Simulation summary

alpha-aluminium oxide, scandium at the aluminum position, charge -1, spin 1/2, about C1 symmetry, nucleus: O with 4 Al at 1.85 to 1.98 Å, 3.31 Å from the atom with the most spin by HSE06 => p-projected spin magnetization within the atom's PAW sphere 0.004 electrons
o-hafnium dioxide (#29), nitrogen at the oxygen position next to zirconium at the hafnium position, charge 0, spin 1/2, on the O site with 3 Hf at a mean 2.10 Å, about C1 symmetry, nucleus: O with 1 Zr at 2.04 Å and 2 Hf at 2.13 to 2.16 Å, 2.68 Å from the atom with the most spin by HSE06 (remark: the electron may be partly the host's own) => p-projected spin magnetization within the atom's PAW sphere 0.034 electrons
HfZrO4 (Pc), Mg on Hf's site next to Ti on Hf's site, polar orthorhombic phase, Hf and Zr in alternate (001) planes, charge -1, spin 1/2, about C1 symmetry, nucleus: O with 1 Ti at 1.78 Å, 1 Zr at 2.22 Å and 1 Mg at 2.34 Å, 2.71 Å from the atom with the most spin by HSE06 (remark: this charge is never the stable one) => p-projected spin magnetization within the atom's PAW sphere 0.021 electrons